Simulation summary

At the r2SCAN+rVV10 level, the reaction Si-O + H2S → Si-SH + H-O of one molecule with one Si-O bond in amorphous SiO2 with one OH group to six Si (modelled as Si36O75H6) (at one 1.61 Å bond picked for a low product, with the attacked Si bonded to 4 O, and the leaving O to 2 Si at an angle of 141° to the bond) (remark: the glass is a bond-switching model) shows a ZPE(pre-reaction complex) − ZPE(free molecule) − ZPE(empty glass) of 0.07 eV, a ZPE correction to the TS energy (relative to the gas-phase molecule and the empty glass) of -0.01 eV and a zero-point energy correction to the reaction energy (relative to the free gas and the empty glass) of 0.14 eV.